Compound & System & Theory & Remark & Result \\
\hline
gas-phase dissociative electron attachment e⁻ + AlMe2(nPr) → AlMe(nPr) + CH3⁻ & - & B2GP-PLYP-D3(BJ)//ωB97X-D3(BJ) & not checked against measurements & 0 K thermochemical limit for the reaction 3.51 eV \\
substrate-free HfO₂ film with a thickness of 4 cation layers, cut parallel to the (111) plane of the polar Pca21 crystal & polar axis c, with 4 H2O taken up on each face and 1 × (H⁺ taken off on the positive face and H⁺ added on the negative face) per 45 Å² cell & r²SCAN+rVV10 & not checked against measurements & distance between cation planes 1 and 2, counting from the positively polarised side 2.944 angstrom; distance between cation planes 2 and 3, counting from the positively polarised side 2.939 angstrom; distance between cation planes 3 and 4, counting from the positively polarised side 2.931 angstrom \\